Calculated properties

the aqueous cleavage of the P-F bond of [PH(O)2-F]⁻ by acid hydrolysis with H3O⁺, 3 further explicit waters, etchant at 1 mol/L, associative path | ωB97M-V/SMD//B3LYP-D4 (remark: this method missed its lab check; probably too high, as the hydronium must stay beside the bond) | Gibbs energy of the reactant complex relative to the separated reactants (25 °C) 5.6 kJ/mol | Gibbs energy of the first transition state relative to the separated reactants (P-O forms and H transfer, 25 °C) 88.2 kJ/mol | Gibbs energy of the first intermediate relative to the separated reactants (adduct, 25 °C) 87.7 kJ/mol | Gibbs energy of the second intermediate relative to the separated reactants (adduct, 25 °C) 49.8 kJ/mol | Gibbs energy of the third transition state relative to the separated reactants (P-F breaks and 2 H transfers, 25 °C) 67.8 kJ/mol | Gibbs energy of the product complex relative to the separated reactants (25 °C) -0.7 kJ/mol
C diffusion along the Σ3 (112)[1-10] symmetric tilt grain boundary in bcc Mo | DFT (r2SCAN) (remark: this method missed its lab check) | segregation energy from its most stable site in bulk Mo (negative if bound) -1.34 eV
pristine Cu(111), adsorbed product of the step MoO2Cl2 → MoO2Cl* + Cl*, at a coverage of 1.14/nm² | r2SCAN on r2SCAN+rVV10 geometries (remark: the product may have lower forms) | work function with the adsorbate 5.26 eV
180° (100) wall between ferroelectric domains of Pca21 orthorhombic HfO2, with the tetragonal pattern reversed and the polar layers in register, strained across the polar axis by 0% along a and +1.5% along b | DFT (r2SCAN) (remark: not checked against measurements) | wall energy 318.4 mJ/m² | barrier for the whole wall to move one step (with oxygen crossing the cation plane) 24.4 mJ/m² | change in polarization across the wall (with oxygen crossing the cation plane) 139.5 μC/cm²
H2S adsorbed on hydroxylated wurtzite ZnO(0001), with 5.6 bridging OH per nm², coverage 0.92 per nm², intact | HSE06-D3//r2SCAN+rVV10 (remark: not checked against measurements; the slab has an unscreened polarization field; at best metastable, as a reacted form is lower in r2SCAN+rVV10; a bond of the surface opens) | adsorption energy (negative if bound) -0.55 eV
amorphous In-Ga oxide (In:Ga = 1:2), O atom (bonded to 1 In and 2 Ga; 2.15 Å from the defect) at an O vacancy (charge +2; the missing O was bonded to 2 In and 2 Ga; nearest metals In at 2.1 Å, Ga at 2.4 Å, Ga at 2.5 Å, In at 2.5 Å and Ga at 3.6 Å) | DFT (r2SCAN) (remark: not checked against measurements; a learned potential made the glass; without the cell's charged background, about 0.2 eV higher per unit of positive charge; with the core hole its sign may differ) | initial-state O 1s binding-energy shift (relative to its element's mean in the defect-free film) 0.15 eV | initial-state O 1s binding-energy shift (relative to the same atom without the defect) 0.44 eV
gaseous Pt(MeCp)Me, name: methyl(methylcyclopentadienyl)platinum | ωB97M-V//ωB97X-D3(BJ) (remark: not checked against measurements; a ground state's spin is unsure) | vertical ionization energy 7.47 eV | adiabatic ionization energy 6.83 eV | vertical electron affinity 0.88 eV | adiabatic electron affinity (the anion is rearranged) 1.50 eV
O-deficient site (V_O) with added H close to the a-HfO2/a-InGa3Zn2O8 interface, a-InGa3Zn2O8 side of interface 1, d = 1.4 Å | hybrid DFT (HSE06) (remark: one site in one model; includes a wider rearrangement of the stack; the passivant doesn't stay bonded at the defect; not checked against measurements) | binding energy (positive if bound) relative to a free H atom (charge +1 before and after) 3.30 eV
Al(C2H5)3F_ad → Al(C2H5)3_ad + F_ad on Al-terminated γ-TiAl (110) | rev-vdW-DF2 (remark: this method missed its lab check; the surface itself rearranges; DFT didn't follow the whole path) | activation barrier from the adsorbed reactant 0.87 eV
gaseous HCOCl⁺, doublet, cation of: formyl chloride | ωB97X-D3(BJ) | Hirshfeld charge on the C atom 0.29 e | Hirshfeld charge on the O atom 0.18 e | Hirshfeld charge on the H atom 0.19 e | Hirshfeld charge on the Cl atom 0.34 e | Hirshfeld spin population on the C atom 0.04 | Hirshfeld spin population on the O atom 0.81
isolated neutral K–Pb atom pair, lowest electronic state found, relative to the separated-atom limit | scalar-relativistic CCSD(T) (remark: not checked against measurements; lacks spin-orbit coupling, which matters here) | interaction energy (2.8 Å apart) -0.831 eV
tetragonal (P4mm) BaTiO3(001) sandwiched between short-circuited Fe(001) electrodes, tFE = 17 cation layers, BaO-terminated, BCC Fe strained to the ferroelectric's lattice, sharp interfaces, single domain | r2SCAN+rVV10 (remark: not checked against measurements) | lower principal strain of the electrode to fit the film (positive if tensile) -1.9 % | higher principal strain of the electrode to fit the film (positive if tensile) -1.9 %